Simulation summary

We ran HSE06 on a vacancy of Ti in rutile TiO2 in P42/mnm (net spin 0 μB at charge -2 and 1 μB at charge -3, in a metastable form at charge -3) (remark: one charge is never the lowest (negative U); an unsure charge correction; depends on the cell's size; the host also self-traps holes; from an extrapolated curve; such barriers missed their lab check, and real ones can be far lower) and found that its non-radiative hole-capture barrier by Marcus theory, starting from charge state -3 is 1.40 eV.
When Ga on Al's site next to a vacancy of Al in wurtzite AlN in P63mc (net spin 2 μB at charge -1 and 1 μB at charge -2) is calculated with HSE06 (remark: the carrier changes its orbital on the way; such barriers missed their lab check, and real ones can be far lower), the Marcus barrier for electron capture in charge state -1 is 2.35 eV and the non-radiative hole-capture barrier by Marcus theory, starting from charge state -2 is 1.02 eV.
We ran HISS on B on Si's site in 3C-SiC in F-43m (net spin 1 μB at charge 0 and 0 μB at charge -1) (remark: the carrier changes its orbital on the way; from an extrapolated curve; such barriers missed their lab check, and real ones can be far lower) and found that its Marcus barrier for electron capture in charge state 0 is 0.12 eV, its classical hole capture barrier at charge -1 from the configuration coordinate diagram is 0.03 eV and its non-radiative hole-capture barrier by Marcus theory, starting from charge state -1 is 0.04 eV.
We ran DD-r2SCAN on the fluorine–hydrogen complex (F_O–Hᵢ) in ordered Hf₀.₅Zr₀.₅O₂ in No. 7 (on the O sublattice with 1 Hf and 2 Zr neighbours, average bond length 2.11 Å, total magnetization 1 μB for q = -1 and 0 μB for q = -2) (remark: one charge is never the lowest (negative U); one vibration describes it poorly; from an extrapolated curve; such barriers missed their lab check, and real ones can be far lower) and found that its Marcus barrier for electron capture in charge state -1 is 0.12 eV.
We ran r2SCAN on Sn on In's site next to a vacancy of Zn in InGaZnO4 in P2/m (with its cations ordered, on the In site with 6 O neighbours at a mean 2.19 Å, net spin 1 μB at charge 0 and 0 μB at charge -1) (remark: one charge is never the lowest (negative U); from an extrapolated curve; such barriers missed their lab check, and real ones can be far lower) and found that its Marcus barrier for electron capture in charge state 0 is 0.87 eV, its classical hole capture barrier at charge -1 from the configuration coordinate diagram is 0.02 eV and its non-radiative hole-capture barrier by Marcus theory, starting from charge state -1 is 0.02 eV.
We ran HISS on interstitial nickel (Niᵢ) in baddeleyite-type HfO₂ (overall spin moment 1 μB when the defect charge is +1, 0 μB when it is 0) (remark: a lower electronic state was found; other motions may carry the capture; one vibration describes it poorly; the host also self-traps holes; such barriers missed their lab check, and real ones can be far lower) and found that its non-radiative hole-capture barrier by Marcus theory, starting from charge state 0 is 1.54 eV.
We ran HSE06 on Sb on Ga's site in zinc-blende GaP in F-43m (net spin 0 μB at charge 0 and 1 μB at charge -1) (remark: from an extrapolated curve; such barriers missed their lab check, and real ones can be far lower) and found that its Marcus barrier for electron capture in charge state 0 is 0.03 eV.
When vanadium on the zinc site in zinc-blende ZnS in No. 216 (overall spin moment 2 μB when the defect charge is +1, 3 μB when it is 0) is calculated with HSE06 (remark: such barriers missed their lab check, and real ones can be far lower), the Marcus barrier for electron capture in charge state +1 is 0.63 eV, the classical hole capture barrier at charge 0 from the configuration coordinate diagram is 0.92 eV and the non-radiative hole-capture barrier by Marcus theory, starting from charge state 0 is 0.87 eV.
We ran DD-r2SCAN on the fluorine–vacancy complex (F_O–Vac_O) in alpha-quartz SiO₂ in No. 154 (overall spin moment 0 μB when the defect charge is +1, 1 μB when it is 0) (remark: one vibration describes it poorly; other motions may carry the capture; such barriers missed their lab check, and real ones can be far lower) and found that its Marcus barrier for electron capture in charge state +1 is 0.22 eV.
We ran DD-r2SCAN on In on Ga's site next to interstitial N in wurtzite GaN in P63mc (net spin 2 μB at charge +1 and 1 μB at charge 0, in a metastable form at charge 0) (remark: the pair isn't bound at some charges; other motions may carry the capture; such barriers missed their lab check, and real ones can be far lower) and found that its Marcus barrier for electron capture in charge state +1 is 0.03 eV.
When S on O's site in β-Ga2O3 in C2/m (on the O site with 3 Ga neighbours at a mean 1.91 Å, net spin 0 μB at charge +4 and 1 μB at charge +3, in a metastable form at charge +4) is calculated with HISS (remark: it has rearranged away from the named sites; the same atoms are lower as another defect; a lower electronic state was found; one charge is never the lowest (negative U); one vibration describes it poorly; the host also self-traps holes; from an extrapolated curve; such barriers missed their lab check, and real ones can be far lower), the non-radiative hole-capture barrier by Marcus theory, starting from charge state +3 is 0.04 eV.
We ran HSE06 on zinc on the yttrium site (Zn_Y) in bixbyite Y₂O₃ (Y sublattice position coordinated by 6 O atoms, mean separation 2.28 Å, total spin magnetization 3 μB (charge state +2), 2 μB (charge state +1), metastable state of the +1 defect) (remark: the same atoms are lower as another defect; the spin is unsure; the carrier changes its orbital on the way; the host also self-traps holes; from an extrapolated curve; such barriers missed their lab check, and real ones can be far lower) and found that its non-radiative hole-capture barrier by Marcus theory, starting from charge state +1 is 0.09 eV.
We ran DD-r2SCAN on cadmium on the tin site (Cd_Sn) in rutile SnO₂ (net magnetization 3 μB (q = +1), 2 μB (q = 0), metastable geometry for q = 0) (remark: such barriers missed their lab check, and real ones can be far lower) and found that its Marcus barrier for electron capture in charge state +1 is 2.15 eV, its classical hole capture barrier at charge 0 from the configuration coordinate diagram is 0.05 eV and its non-radiative hole-capture barrier by Marcus theory, starting from charge state 0 is 0.03 eV.
When beryllium on the zirconium site (Be_Zr) in m-ZrO₂ (overall spin moment 1 μB when the defect charge is -1, 0 μB when it is -2) is calculated with HSE06 (remark: it has rearranged away from the named sites; one charge is never the lowest (negative U); from an extrapolated curve; such barriers missed their lab check, and real ones can be far lower), the Marcus barrier for electron capture in charge state -1 is 1.66 eV.
We ran DD-r2SCAN on the boron–platinum complex (B_Si–Pt_Si) in Si (overall spin moment 1 μB when the defect charge is 0, 0 μB when it is -1) (remark: such barriers missed their lab check, and real ones can be far lower) and found that its Marcus barrier for electron capture in charge state 0 is 0.30 eV and its non-radiative hole-capture barrier by Marcus theory, starting from charge state -1 is 1.11 eV.
When the copper–vacancy complex (Cu_Zn–Vac_Zn) in ZnO (overall spin moment 4 μB when the defect charge is +1, 3 μB when it is 0) is calculated with HSE06 (remark: the spin is unsure; the carrier changes its orbital on the way; such barriers missed their lab check, and real ones can be far lower), the Marcus barrier for electron capture in charge state +1 is 0.92 eV, the classical hole capture barrier at charge 0 from the configuration coordinate diagram is 0.02 eV and the non-radiative hole-capture barrier by Marcus theory, starting from charge state 0 is 0.02 eV.
When a substitutional iridium atom (Ir_C) in diamond (C) (overall spin moment 0 μB when the defect charge is +1, 1 μB when it is 0) is calculated with r2SCAN (remark: such barriers missed their lab check, and real ones can be far lower), the Marcus barrier for electron capture in charge state +1 is 1.72 eV.
When the zinc–hydrogen complex (Zn_Al–Hᵢ) in alpha-Al₂O₃ (overall spin moment 2 μB when the defect charge is +2, 1 μB when it is +1) is calculated with HISS (remark: it has rearranged away from the named sites; one vibration describes it poorly; from an extrapolated curve; such barriers missed their lab check, and real ones can be far lower), the non-radiative hole-capture barrier by Marcus theory, starting from charge state +1 is 0.09 eV.
When C on O's site in hexagonal La2O3 in P-3m1 (net spin 0 μB at charge +6 and 1 μB at charge +5, in a metastable form at charge +5) is calculated with HISS (remark: it has rearranged away from the named sites; one charge is never the lowest (negative U); an unsure charge correction; one vibration describes it poorly; the host also self-traps holes; such barriers missed their lab check, and real ones can be far lower), the non-radiative hole-capture barrier by Marcus theory, starting from charge state +5 is 1.18 eV.
When In on P's site in zinc-blende InP in F-43m (net spin 2 μB at charge 0 and 1 μB at charge -1) is calculated with DD-r2SCAN (remark: such barriers missed their lab check, and real ones can be far lower), the Marcus barrier for electron capture in charge state 0 is 0.04 eV and the non-radiative hole-capture barrier by Marcus theory, starting from charge state -1 is 0.61 eV.
When the boron–vacancy complex (B_Si–Vac_N) in beta-Si₃N₄ in No. 176 (N site surrounded by 3 Si atoms averaging 1.73 Å away, m_tot(q = +2) = 0 μB, m_tot(q = +1) = 1 μB) is calculated with HISS (remark: one charge is never the lowest (negative U); such barriers missed their lab check, and real ones can be far lower), the Marcus barrier for electron capture in charge state +2 is 0.61 eV, the classical hole capture barrier at charge +1 from the configuration coordinate diagram is 0.00 eV and the non-radiative hole-capture barrier by Marcus theory, starting from charge state +1 is 0.00 eV.
We ran r2SCAN on a cadmium vacancy defect (Vac_Cd) in CdTe (overall spin moment 1 μB when the defect charge is -1, 0 μB when it is -2) (remark: one charge is never the lowest (negative U); such barriers missed their lab check, and real ones can be far lower) and found that its Marcus barrier for electron capture in charge state -1 is 2.08 eV and its non-radiative hole-capture barrier by Marcus theory, starting from charge state -2 is 0.21 eV.
We ran HSE06 on a native arsenic interstitial (Asᵢ) in GaAs (net magnetization 0 μB (q = +1), 1 μB (q = 0), metastable geometry for q = 0) (remark: other motions may carry the capture; one vibration describes it poorly; from an extrapolated curve; such barriers missed their lab check, and real ones can be far lower) and found that its non-radiative hole-capture barrier by Marcus theory, starting from charge state 0 is 0.05 eV.
When phosphorus on the selenium site (P_Se) in 2H-WSe₂ in No. 194 (overall spin moment 1 μB when the defect charge is 0, 0 μB when it is -1) is calculated with DD-r2SCAN (remark: depends on the cell's size; such barriers missed their lab check, and real ones can be far lower), the non-radiative hole-capture barrier by Marcus theory, starting from charge state -1 is 0.27 eV.